First-principles data

Q: What does r2SCAN meta-GGA give for Sc6Sb2TeSe3 (space group C2/m)?
A: The wavelength at the reflectance minimum is 570 nm and the R_min at the reflectivity dip is 30 %.

Q: What does r2SCAN meta-GGA give for Rh2Ga2Ge (space group P-3m1)?
A: The wavelength at the reflectance minimum is 420 nm and the R_min at the reflectivity dip is 43 %.

Q: What does r2SCAN meta-GGA give for Sc2Cu2Ga3 (space group Cmcm)?
A: The wavelength at the reflectance minimum is 400 nm and the R_min at the reflectivity dip is 38 %.

Task: estimate the r2SCAN meta-GGA result for CaLaPt2P2 (space group P-3m1).
Answer: wavelength at the reflectance minimum 440 nm and R_min at the reflectivity dip 30 %

Task: estimate the r2SCAN meta-GGA result for LaRhPdP2 (space group P4/nmm).
Answer: wavelength at the reflectance minimum 490 nm and R_min at the reflectivity dip 34 %

Q: What does r2SCAN meta-GGA give for Ni5GeB2 (space group I4/mcm)?
A: The wavelength at the reflectance minimum is 410 nm and the R_min at the reflectivity dip is 38 %.

Task: estimate the r2SCAN meta-GGA result for MgNiSi (space group Pnma).
Answer: wavelength at the reflectance minimum 400 nm and R_min at the reflectivity dip 38 %

Task: estimate the r2SCAN meta-GGA result for LiMgPd2In2 (space group P-3m1).
Answer: wavelength at the reflectance minimum 390 nm and R_min at the reflectivity dip 47 %

Task: estimate the r2SCAN meta-GGA result for ScPt2Au (space group I-4m2).
Answer: wavelength at the reflectance minimum 630 nm and R_min at the reflectivity dip 48 %

Q: What does r2SCAN meta-GGA give for Y2PdCu3 (space group Pmm2)?
A: The wavelength at the reflectance minimum is 520 nm and the R_min at the reflectivity dip is 46 %.

Q: What does r2SCAN meta-GGA give for ScMg4Pd15 (space group P4/mmm)?
A: The wavelength at the reflectance minimum is 650 nm and the R_min at the reflectivity dip is 53 %.

Q: What does r2SCAN meta-GGA give for Ba2Sr3InAl5 (space group P-6m2)?
A: The wavelength at the reflectance minimum is 440 nm and the R_min at the reflectivity dip is 47 %.

Q: What does r2SCAN meta-GGA give for La2CSe (space group R-3m)?
A: The wavelength at the reflectance minimum is 520 nm and the R_min at the reflectivity dip is 23 %.

Task: estimate the r2SCAN meta-GGA result for Ti2AlB2 (space group Cmmm).
Answer: wavelength at the reflectance minimum 510 nm and R_min at the reflectivity dip 45 %

Q: What does r2SCAN meta-GGA give for Y2Zn3Al (space group Imm2)?
A: The wavelength at the reflectance minimum is 470 nm and the R_min at the reflectivity dip is 32 %.

Task: estimate the r2SCAN meta-GGA result for ScMoC2 (space group P63/mmc).
Answer: wavelength at the reflectance minimum 670 nm and R_min at the reflectivity dip 42 %